Simulation summary

formula & case & method & remark & result \\
\hline
gas-phase oxidative-addition pathway from IrCl₃ + H₂ to IrH₂Cl₃ & - & CCSD(T)//ωB97X-D3(BJ) & the same calculation in ωB97M-V missed its lab check on transition metals' reaction enthalpies; a species has a lower, rearranged form; strong spin-orbit coupling is left out & 298 K reaction enthalpy -66.3 kJ mol⁻¹ \\
gas-phase reaction BCl3 + H2O → BCl2(OH) + HCl & - & ωB97M(2)//PBE0-D3(BJ) & - & ΔH_298K for the reaction -57.1 kJ mol⁻¹ \\
the gas-phase reaction Al(CH3)ClF → AlF + CH3Cl & - & ωB97M(2)//PBE0-D3(BJ) & not checked against measurements & ΔH_298K of reaction 276.7 kJ mol⁻¹ \\
gas-phase reaction GeMe4 + NH3 → GeMe3(NH2) + CH4 & - & ωB97M(2)//PBE0-D3(BJ) & not checked against measurements & ΔH_298K for the reaction -24.8 kJ mol⁻¹ \\
gas-phase abstraction reaction of H atoms with SiCl₄ to give SiCl₃ and HCl & - & PBE0-D3(BJ)//ωB97X-D3(BJ) & - & 298 K reaction enthalpy 23.5 kJ mol⁻¹ \\
gas-phase reaction WHBr4 → WBr3 + HBr & - & r2SCAN-D4//PBE0-D3(BJ) & not checked against measurements & ΔH_298K for the reaction 161.8 kJ mol⁻¹ \\
gas-phase reaction MoOBr2 → MoOBr + Br & - & r2SCAN+rVV10//PBE0-D3(BJ) & not checked against measurements & ΔH_298K of reaction 377.6 kJ mol⁻¹ \\
gas-phase oxidative addition Cu(hfac) + SiH4 → CuH(SiH3)(hfac) & hfac: hexafluoroacetylacetonate & PW6B95-D3(BJ)//ωB97X-D3(BJ) & the same calculation in ωB97M-V missed its lab check on transition metals' reaction enthalpies; a species has a lower, rearranged form; a species is a high-lying triplet, not what would really form & 298 K reaction enthalpy 201.9 kJ mol⁻¹ \\
gas-phase reaction NbF5 + H2 → NbHF4 + HF & - & ωB97M-V//PBE0-D3(BJ) & not checked against measurements & ΔH_298K for the reaction 151.6 kJ mol⁻¹; reaction Gibbs energy, Δ_rG, at T = 298 K and p = 1 bar 142 kJ mol⁻¹; reaction Gibbs energy, Δ_rG, at T = 500 K and p = 1 bar 135 kJ mol⁻¹; reaction Gibbs energy, Δ_rG, at T = 700 K and p = 1 bar 129 kJ mol⁻¹ \\
the gas-phase reaction Al(Me-amd)(C2H5)2 → Al(C2H5)2 + Me-amd & Me-amd: N,N'-dimethylacetamidinate & ωB97M-V//PBE0-D3(BJ) & not checked against measurements & ΔH_298K of reaction 510.0 kJ mol⁻¹ \\
gas-phase reaction CH3C(O)OH + cyclo[OSiH2OSiH2OSiH2] → CH3C(O)OSiH2OSiH2OSiH2OH & second reactant: a molecular model of a siloxane ring of three Si; surface modeled: silica & CCSD(T)//ωB97X-D3(BJ) & not checked against measurements & 298 K reaction enthalpy -23.2 kJ mol⁻¹ \\
gas-phase reaction Sn(NHtBu)4 → Sn(NH2)(NHtBu)3 + Me2C=CH2 & - & r2SCAN-D4//PBE0-D3(BJ) & not checked against measurements & ΔH_298K for the reaction 60.2 kJ mol⁻¹ \\
gas-phase reaction La(acac)3 + H2O → La(OH)(acac)2 + Hacac & acac: acetylacetonato & ωB97M-V//PBE0-D3(BJ) & not checked against measurements & ΔH_298K for the reaction 83.2 kJ mol⁻¹; reaction Gibbs energy, Δ_rG, at T = 298 K and p = 1 bar 68 kJ mol⁻¹; reaction Gibbs energy, Δ_rG, at T = 500 K and p = 1 bar 56 kJ mol⁻¹; reaction Gibbs energy, Δ_rG, at T = 700 K and p = 1 bar 44 kJ mol⁻¹ \\
gas-phase reaction CH3C(CH2)NC(CH3)NC(CH3)CH3 → CH3C(CH2)NCCH3 + CH3C(CH3)N & - & r2SCAN+rVV10//PBE0-D3(BJ) & not checked against measurements & ΔH_298K of reaction 310.8 kJ mol⁻¹ \\
gas-phase addition of SiH₄ to MoO₂I₂ to form MoO(SiH₃)(OH)I₂ & - & PBE0-D3(BJ)//ωB97X-D3(BJ) & not checked against measurements & 298 K reaction enthalpy 19.9 kJ mol⁻¹ \\
reaction GaF₃(g) + SiH₄(g) → Ga(SiH₃)F₂(g) + HF(g) & - & CCSD(T)//ωB97X-D3(BJ) & not checked against measurements & 298 K reaction enthalpy 32.0 kJ mol⁻¹ \\
gas-phase reaction Si(OiPr)4 + H2S → Si(OiPr)3(SH) + iPrOH & - & PBE0-D3(BJ) & not checked against measurements & ΔH_298K for the reaction 50.7 kJ mol⁻¹; ΔS_rxn at 298 K and 1 bar 46 J/(mol K) \\
gas-phase reaction Al(CH3CH(CH2)CH3)Cl2 → Al(CH3CHCH2)Cl2 + CH3 & - & optB88-vdW//PBE0-D3(BJ) & not checked against measurements & ΔH_298K of reaction 308.1 kJ mol⁻¹ \\
gas-phase reaction SiMe(OMe)3 + HF → SiF(OMe)3 + CH4 & - & ωB97M(2)//PBE0-D3(BJ) & - & ΔH_298K for the reaction -149.8 kJ mol⁻¹ \\
gas-phase reaction Al(Me-amd)Cl2 → Al(Me-amd)Cl + Cl & Me-amd: N,N'-dimethylacetamidinate & ωB97M-V//PBE0-D3(BJ) in PySCF & not checked against measurements & ΔH_298K of reaction 531.3 kJ mol⁻¹ \\
gas-phase reaction SeH(OSiMe3) → Se + SiMe3(OH) & - & PBE0-D3(BJ) & not checked against measurements & ΔH_298K for the reaction 90.7 kJ mol⁻¹; ΔS_rxn at 298 K and 1 bar 121 J/(mol K) \\
gas-phase reaction Ir(C2H4)2Cp → Ir(C2H4)Cp + C2H4 & - & ωB97M-V//PBE0-D3(BJ) & not checked against measurements & ΔH_298K of reaction 202.1 kJ mol⁻¹ \\
gas-phase reaction Ge(NEt2)4 → GeH(NEt2)3 + EtN=CHMe & - & ωB97M-V//PBE0-D3(BJ) & not checked against measurements & ΔH_298K for the reaction 97.4 kJ mol⁻¹; reaction Gibbs energy, Δ_rG, at T = 298 K and p = 1 bar 32 kJ mol⁻¹; reaction Gibbs energy, Δ_rG, at T = 500 K and p = 1 bar -13 kJ mol⁻¹; reaction Gibbs energy, Δ_rG, at T = 700 K and p = 1 bar -57 kJ mol⁻¹ \\
gas-phase reaction Sn(NEtMe)2 → SnH(NEtMe) + MeN=CHMe & - & ωB97M(2)//PBE0-D3(BJ) & not checked against measurements & ΔH_298K for the reaction 112.3 kJ mol⁻¹ \\
the gas-phase reaction Si3H8 + H2O → SiH2(SiH3)(OH) + SiH4 & - & ωB97M(2)//PBE0-D3(BJ) & not checked against measurements & ΔH_298K for the reaction -75.6 kJ mol⁻¹ \\
reaction of MoOCl₃ with CH₃OH to form MoO(CH₃O)Cl₂ and HCl in the gas phase & - & r2SCAN-D4//ωB97X-D3(BJ) & the same calculation in ωB97M-V missed its lab check on transition metals' reaction enthalpies & 298 K reaction enthalpy -3.7 kJ mol⁻¹ \\
gas-phase reaction WO2F2 + SiH4 → WO2HF + SiH3F & - & ωB97M-V//PBE0-D3(BJ) & not checked against measurements & ΔH_298K for the reaction 1.7 kJ mol⁻¹; reaction Gibbs energy, Δ_rG, at T = 298 K and p = 1 bar -5 kJ mol⁻¹; reaction Gibbs energy, Δ_rG, at T = 500 K and p = 1 bar -9 kJ mol⁻¹; reaction Gibbs energy, Δ_rG, at T = 700 K and p = 1 bar -13 kJ mol⁻¹ \\
gas-phase reaction Cu(dmap)2 + NH3 → Cu(NH2)(dmap) + Hdmap & dmap: 1-dimethylamino-2-propoxo & ωB97M(2)//PBE0-D3(BJ) & not checked against measurements & ΔH_298K for the reaction 110.7 kJ mol⁻¹ \\
Ni(CH₂CHCH₂)₂ + AlH₃ → NiH(CH₂CHCH₂) + AlH₂(CH₂CHCH₂) (gas-phase ligand exchange) & - & ωB97M-V//ωB97X-D3(BJ) & not checked against measurements & 298 K reaction enthalpy 109.4 kJ mol⁻¹; Gibbs free energy change for the reaction at 100 °C and 1 bar 90.8 kJ mol⁻¹; Gibbs free energy change for the reaction at 200 °C and 1 bar 85.7 kJ mol⁻¹; Gibbs free energy change for the reaction at 300 °C and 1 bar 80.5 kJ mol⁻¹; Gibbs free energy change for the reaction at 400 °C and 1 bar 75.4 kJ mol⁻¹ \\
gas-phase reaction VMe4 + NH3 → VMe3(NH2) + CH4 & - & PBE0-D3(BJ) & not checked against measurements & ΔH_298K for the reaction -110.4 kJ mol⁻¹; ΔS_rxn at 298 K and 1 bar -3 J/(mol K) \\
the gas-phase abstraction RhCl(PF3)2 + SiCl3 → Rh(PF3)2 + SiCl4 & - & PBE0-D3(BJ)//ωB97X-D3(BJ) & the same calculation in ωB97M-V missed its lab check on transition metals' reaction enthalpies & 298 K reaction enthalpy -93.0 kJ mol⁻¹ \\
gas-phase reaction BH2N(C(CH3)(NCH(CH3)2))(CH(CH3)2) → CH3CH(CH3)NC(CH3)NC(CH3)CH3 + BH3 & - & r2SCAN-D4//PBE0-D3(BJ) & not checked against measurements & ΔH_298K of reaction 241.2 kJ mol⁻¹ \\